Computed values

According to ωB97M-V//ωB97X-D3(BJ), gaseous Nb(SH)2 (name: bis(sulfanyl)niobium) (remark: not checked against measurements; a ground state's spin is unsure) has an EA_ad of 1.43 eV and a VDE (anion) of 1.80 eV.
At the CCSD(T)//ωB97X-D3(BJ) level, gaseous PF3 (name: phosphorus trifluoride) (remark: not checked against measurements; the ion is at best metastable) shows an EA_ad of -0.44 eV and a VDE (anion) of 2.38 eV.
According to ωB97M-V//ωB97X-D3(BJ), gaseous CH3NC(CH3)CHC(CH3)NH (remark: not checked against measurements) has an EA_ad of 1.83 eV.
At the ωB97M-V//ωB97X-D3(BJ) level, gaseous Li(OAc) (name: (acetato)lithium) (remark: not checked against measurements; more diffuse functions might bind the anion more) shows an EA_ad of 0.00 eV and a VDE (anion) of 0.02 eV.
According to ωB97M-V//ωB97X-D3(BJ), gaseous CH2ClBr (name: bromochloromethane) (remark: not checked against measurements) has an adiabatic electron affinity (anion is a weakly bound complex of fragments) of 0.90 eV.
According to ωB97M-V//ωB97X-D3(BJ), gaseous Hf(iPr)(OMe)2 (name: isopropyldimethoxohafnium) (remark: not checked against measurements) has an EA_ad of 0.38 eV.
According to PBE0-D3(BJ)//ωB97X-D3(BJ), gaseous CoCp(CO) (name: carbonyl(cyclopentadienyl)cobalt) (remark: not checked against measurements) has an EA_ad of 0.81 eV and a VDE (anion) of 1.29 eV.
At the ωB97M-V//ωB97X-D3(BJ) level, gaseous OCH3 (name: methoxy radical) shows an EA_ad of 1.46 eV.
At the CCSD(T)//ωB97X-D3(BJ) level, gaseous In(NMe2) (name: (dimethylamido)indium) (remark: not checked against measurements; more diffuse functions might bind the anion more) shows an EA_ad of 0.14 eV and a VDE (anion) of 0.13 eV.
At the r2SCAN-D4//ωB97X-D3(BJ) level, gaseous CH2F (name: fluoromethyl radical) (remark: this method's mean absolute error is over its lab check's limit) shows an EA_ad of -0.01 eV.
At the CCSD(T)//ωB97X-D3(BJ) level, gaseous WSCl (name: chlorosulfidotungsten) (remark: not checked against measurements; a ground state's spin is unsure) shows an EA_ad of 2.12 eV and a VDE (anion) of 2.16 eV.
At the B2GP-PLYP-D3(BJ)//ωB97X-D3(BJ) level, gaseous GaH3(NH3) (name: amminetrihydridogallium) (remark: not checked against measurements; the ion is at best metastable; a dipole-bound anion wouldn't show in this basis) shows an adiabatic electron affinity (anion is a weakly bound complex of fragments) of -0.41 eV.